| compound | symmetry | theory | calculated band-gap energy [eV] |
|---|---|---|---|
| rhombohedral Ba2NH | R-3m | DD-r2SCANH with spin-orbit coupling | 2.26 |
| rhombohedral Ra2AcSbO6 | R-3 | HSE | 5.02 |
| tetragonal CsCu2As | I41/amd | HSE | 2.03 |
| orthorhombic Na2SiO3 | Cmc21 | r2SCANh | 5.54 |
| LaMoAsH | P4/nmm | r²SCAN | 0.00 |
| orthorhombic CuIrO4 | Cmmm | r²SCAN | 0.00 |
| monoclinic CsRbPa2Se6 | P21/m | HSE | 2.32 |
| rhombohedral Si3As4O12 | R3 | GGA-PBE | 4.85 |
| rhombohedral RaPbBr4 | R-3m | HSE | 4.56 |
| RbCN | R3m | HSE | 6.59 |
| orthorhombic KCrCl3 | Pnma | r²SCAN | 0.00 |
| orthorhombic KCuThSe3 | Cmcm | r²SCAN | 1.95 |